| Crystal | Case | Functional | Remark | Activation energy offset from tantalum self-diffusion by vacancy hopping (migration energy difference minus vacancy binding energy) [eV] |
|---|---|---|---|---|
| amorphous TaC with one Ta atom replaced by Pt | site-averaged | PBEsol on r²SCAN geometries | not checked against measurements; a learned potential made the glass; other atoms move most in some hops; some hops don't start from their lowest state; only 2 sites gave a value; sites were chosen for an easy hop of the host's atom | -1.13 |